DFT results

RuGa2 (Fddd), (001) surface, 6.5 Å film | r2SCAN+D3(BJ)-ATM | γ_surf 2.02 J/m²
ZrPtPd2 (Cmcm), (001) surface, 6.9 Å film | HSE06 hybrid DFT (remark: doubtful: it includes the strain energy of another functional's geometry) | γ_surf 1.62 J/m²